Compound	Space group	Functional	Compression modulus [GPa]
AuBiSn	P3m1, #156	DFT-r2SCAN	40
LiPbNO	R3m	DFT-PBEsol	69